formula	space group	case	theory	remark	result
BaSrPtO₃	C2/m	-	DFT-PBEsol	-	minimum optical phonon frequency ω_min at the Γ point (imaginary modes negative) 74.74 1/cm
ScSbO₄	Cmmm	-1.6% uniaxial deformation along [010]	DFT-r2SCAN	-	longest Sb–X distance (X = first-shell neighbor) 2.025 Å; average transverse strain 0.183 %
In₄BP₂As₃	R3m	-	PET-OMat-S (machine-learned potential)	-	heat of formation 0.01 eV atom⁻¹
ordered SiSbTe₀.₅Se₂.₅	P1	P = 2 GPa	r²SCAN+D3(BJ)	-	lattice parameter along the a axis 6.677 Å; lattice constant b 6.721 Å; c lattice constant 7.638 Å; crystal density 5.306 g/cm3; average distance from each atom to its closest neighbor 2.418 Å; shortest Sb–X distance (X in the first shell) 2.863 Å
Sn₂TiSe₆	C2/m	-	DFT-HSE06	doubtful: it includes the strain energy of another functional's geometry	heat of formation -0.59 eV atom⁻¹
Pt₄Pd₆LiCu	I4/mmm	-	DFT-r2SCAN	-	heat of formation -0.11 eV atom⁻¹
scheelite-type CaMoO4	I41/a	+3% uniaxial strain along [110], other dimensions held	DFT-r2SCAN	-	minimum optical phonon frequency ω_min at the Γ point (imaginary modes negative) 116.9 1/cm
Ta₃MoSi₂C₂	P3m1	-	DFT-PBEsol	without LO-TO splitting	highest phonon wavenumber at q = 0 (without LO–TO splitting) 653 1/cm